compound & system & functional & remark & energy relative to the bulk β (C2/m) phase and free H2O at 0 K [meV per cation] \\
\hline
β-Ga$_2$O$_3$(010) slab in vacuum (10 cation layers, bulk space group C2/m) & H$_2$O adsorbed on both surfaces at 2 per 69 Å² each, indexed to lattice parameters 12.2, 3.0 and 5.8 Å & LDA on r2SCAN+rVV10 geometries & not checked against measurements & 136.4 \\